Simulation summary

Within r2SCAN+rVV10 with HSE06 band edges, a CuTe(001) contact on cubic CdSe(110) (remark: this method failed a lab check: a barrier's change between two metals on one substrate) is found to have an electron injection barrier of 0.23 eV and a hole injection barrier of 1.16 eV.

AlF₃(01-12) deposited on hexagonal GaN(10-10) was studied in r2SCAN+rVV10, where its work of separation W_sep equals 0.99 J/m2, its minimum distance across the interface d_min equals 1.91 Å and its interface dipole equals 1.70 eV.